AlN(0001) with three OH and one H2O per four outermost Al atoms, one on each, Cl atom (no bond to the surface; accepting 3 H bonds from O) of reacted HCl (split into Cl (with no bond to the surface) and H (on O)), adsorbate coverage of 1.00 per nm² by HSE06 ΔSCF on r²SCAN+rVV10 geometries (remark: its lab check passed, but had no case like this; the slab has an unscreened polarization field; the surface is metastable, as it has a lower form; the slab's own field lowers the top's lines by roughly 0.55 eV against the substrate's; other products may be lower) => Cl 2p3/2 binding energy (referenced to the vacuum level of the adsorbate-free surface, calibrated to one measured line) 202.56 eV
gas-phase reaction Hf(N(CH3)2)4 + SiH3NHSiH3 → Hf(N(SiH3)2)(N(CH3)2)3 + HN(CH3)2, second reactant: a molecular model of an imide bridge; surface modeled: silicon nitride by ωB97M-V//ωB97X-D3(BJ) (remark: not checked against measurements) => ΔG_rxn (200 °C, 1 bar) -28.2 kJ mol⁻¹, ΔG_rxn (300 °C, 1 bar) -28.0 kJ mol⁻¹, ΔG_rxn (400 °C, 1 bar) -27.9 kJ mol⁻¹
HfZrO4 [Pc], Y on Hf's site next to a vacancy of O, polar orthorhombic phase, Hf and Zr in alternate (001) planes, charge 0, spin 1/2, on the O site with 2 Hf and 1 Zr at a mean 2.11 Å, about C1 symmetry, nucleus: Y with 7 O at 2.21 to 3.02 Å, part of the defect, 3.8 Å from the atom with the most spin by PBEsol on HSE06 geometries (remark: the isotropic part lacks core polarization) => isotropic hyperfine constant a of yttrium-89 -67.0 MHz, Y-89 axial HFCC b (A∥ = a_iso + 2b) -5.64 MHz
luzonite Ga3AlAs4 [P-43m], Au on Ga's site, an ordered alloy by DD-RSH-CAM => lowest stable charge state q -2 e
cubic AlRu [Pm-3m], randomly located boron interstitial defects (B_i), concentration of 11.8 per 100 host sites, no thermal vibrations, isotropic average by LDA + Kubo-Greenwood on PBEsol geometries (remark: not checked against measurements) => residual resistivity ρ_0 40.8 μΩ-cm, ratio of residual resistivity ρ_0 to defect content 3.5 μΩ cm per % of sites
reaction Si3H8* → SiH3SiH2* + SiH3* on Si-terminated CoSi2(111) precovered with 3.4 (EtCp) per nm², slab area 1.49 × 10⁻¹⁴ cm² per cell by harmonic transition-state theory on rev-vdW-DF2 (remark: this method missed its lab check on clean surfaces' barriers; the layer has a lower arrangement that the search missed; only an estimate, as no saddle converged) => log10(k_f/s⁻¹) at 200 °C -18.5, log10(k_f/s⁻¹) at 300 °C -12.8, log10(k_f/s⁻¹) at 400 °C -8.9, base-10 logarithm of the reaction probability per incident gas molecule at 300 °C, if not blocked by the layer -25.7
fluorinated rutile GeO2(110), with 5.6 terminal F and 5.6 bridging F per nm², after adsorbing 7.5 HF per nm², 1.07 nm² cell by r²SCAN+rVV10 (remark: a rebuilt layer, which a real surface needn't reach; sensitive to the slab's thickness) => mean Bader charge before the modification, lifted surface Ge bonded to 3 F of the added atoms 2.65 e, mean Bader charge of lifted surface Ge bonded to 3 F from the added atoms, after modification 2.75 e, average pre-modification Ge–O bond distance over the unbroken backbonds of lifted surface Ge coordinated to 3 added F 1.863 Å, average length of the remaining back bonds to O on the modified surface, for lifted surface Ge binding 3 added F 1.912 Å
Si–N bond cleavage in SiF3-NHCH3 (a cluster model of SiCN) by OH⁻ in aqueous solution, 3 added explicit waters, c(etchant) = 1 mol/L, along the associative path by ωB97M-V/SMD//B3LYP-D4 (remark: this method missed its lab check; in ωB97M-V/SMD it lies below a neighboring minimum, so is no barrier from that side) => ΔG(TS2, 2 H transfers) vs. separated reactants at 25 °C 12.2 kJ mol⁻¹